First-principles data

Crystal, Case, Theory, Remark, Length of the shortest adsorbate-to-surface Ga-Ni bond [Å], Length of the shortest adsorbate-to-surface C-Ni bond [Å], Largest adsorption-induced change in Ga-C bond length [Å], Largest adsorption-induced change in C-H bond length [Å]
"GaEt3 adsorbed on bare NiSi(010), in the setting Pnma, whose b is the shortest axis", "coverage 0.89 per nm², intact", r2SCAN+rVV10, "partly dissociated, with a bond stretched by over 18%; the thin slab distorts; the surface is metastable, as it has a lower form; at best metastable, as a reacted form is lower in r2SCAN+rVV10", 2.45, 2.09, 0.372, 0.016